| Crystal | Symmetry | Theory | Result |
|---|---|---|---|
| MgCuSn | F-43m | r²SCAN | mean Bader basin volume (Mg) 6.5 Å³; mean Bader basin volume (Cu) 21.5 Å³; mean Bader basin volume (Sn) 30.9 Å³ |
| tetragonal Ba2Au7Zn | P-4m2 | r²SCAN | colour CIELAB (L*) 79; colour CIELAB (a*) 3; colour CIELAB (b*) 6; colour CIELAB (C*) 6 |
| Ca2Mg5Ag4 | Fmmm | r²SCAN | interband ε2 (3 eV) 4.6; interband ε2 (5 eV) 2.7 |
| Cs2PdBr4 | P4/mmm | HSE | calculated band gap 2.82 eV |